According to rSCAN, Br substituting for S in SnS2 (I41/amd) (1 in 16) (remark: doubtful: it includes the strain energy of another functional's geometry) has a substitution energy E_sub of 0.10 eV.
According to GGA-PBE, Ga incorporated on the Sn sublattice (Ga_{Sn}) (next to 1 Si and 3 Sn) in rhombohedral Sn2GeSi (#160) (1 in 14) has a substitution energy E_sub of -0.36 eV.
According to r²SCAN, B incorporated on the Ge sublattice (B_{Ge}) (4-fold site) in rhombohedral Ge5SiN8 (#166) (1 in 10) has a substitution energy E_sub of 2.19 eV.
According to PBEsol+D3, Cu incorporated on the Zn sublattice (Cu_{Zn}) (next to 1 Se and 3 Te) in triclinic CdZnSeTe (#1) (1 in 6) (remark: doubtful: it includes the strain energy of another functional's geometry) has a substitution energy E_sub of 1.16 eV.
At the r2SCAN+rVV10 level, Al substituting for Zn (site 2 of 2) in CdZnTe2 (P1) (1 in 8) (remark: doubtful: it includes the strain energy of another functional's geometry) shows a substitution energy E_sub of 1.26 eV.
According to GGA-PBE, Pb substituting for Sb (site 2 of 2) in a sheet of Bi2Sb2SeSTe4 (1 in 4) (remark: doubtful) has a substitution energy E_sub of 0.09 eV.
According to DFT-LDA, Cd incorporated on the In sublattice (Cd_{In}) (site 1 of 3) in rhombohedral In3AlO6 (#146) (1 in 12) has a substitution energy E_sub of 3.06 eV.
At the GGA-PBE level, Al incorporated on the Zn sublattice (Al_{Zn}) (site 1 of 2) in orthorhombic MgZnO2 (#40) (1 in 8) shows a substitution energy E_sub of -2.48 eV.
At the GGA-PBEsol level, O incorporated on the N sublattice (O_{N}) in tetragonal Ti4CN (#119) (1 in 5) shows a substitution energy E_sub of -1.67 eV.
According to r2SCAN+rVV10, Sn incorporated on the Bi sublattice (Sn_{Bi}) (next to 1 Se and 5 Te) in triclinic Bi3SbSeTe5 (#1) (1 in 9) (remark: doubtful: it includes the strain energy of another functional's geometry) has a substitution energy E_sub of 0.20 eV.
At the r²SCAN level, Sb substituting for Si (next to 4 Al, 2 In and 3 Mg) in MgInAl2Si2 (Pmn21) (1 in 8) (remark: doubtful: it includes the strain energy of another functional's geometry) shows a substitution energy E_sub of 0.07 eV.
At the r²SCAN level, Al substituting for Ti in TiO2 (P6222) (1 in 9) (remark: doubtful: it includes the strain energy of another functional's geometry) shows a substitution energy E_sub of 3.42 eV.